Q: What does ωB97X-D3(BJ) give for an intermediate in the gas-phase ligand-exchange reaction CrO2Cl2 + AlH(CH3)2 → CrH(O)2Cl + Al(CH3)2Cl (singlet, with both the reactant and the product bonds)?
A: The Al-Cl distance (bond that the reaction forms) is 2.22 Å and the Al-Cl Mayer bond order (bond that the reaction forms) is 0.71.

Q: What does ωB97X-D3(BJ) give for the gas-phase Mo(CH3)3Cl2 + Al(CH3)3 ligand-exchange product complex before dissociation into Mo(CH3)4Cl and Al(CH3)2Cl (doublet state)?
A: The Al-Cl distance (bond that the reaction forms) is 2.27 Å and the Al-Cl Mayer bond order (bond that the reaction forms) is 0.63.

Q: What does ωB97X-D3(BJ) give for gas-phase ligand exchange between Co(TMEDA)Cl2 and AlH(CH3)2 to give CoH(TMEDA)Cl and Al(CH3)2Cl (tmeda: tetramethylethylenediamine)?
A: The Al-Cl distance (new bond in the second product) is 2.11 Å, the Al-Cl Mayer bond order (new bond in the second product) is 1.14 and the Hirshfeld charge on the Al in the second product is 0.58 e.